DFT results

Calculations on monoclinic CdHgZn₂Se₄ (Cm) (+2% uniaxial strain along [100]) with MS2 yield a theoretical band gap Eg of 0.57 eV.
Calculations on cubic Ag₃BiSe₄ (P4̄3m) with PBEsol (remark: without LO-TO splitting) yield a highest phonon wavenumber at q = 0 (without LO–TO splitting) of 174 cm⁻¹.
Calculations on monoclinic Sc₂InAl₂N₅ (C2/m) (+2% biaxial strain in the (001) plane) with HSE06 yield a theoretical Eg (direct) of 3.158 eV.
With PBEsol, we obtain for tetragonal TbSF (P4/nmm) a magnetization M of 2.00 Bohr magnetons per atom.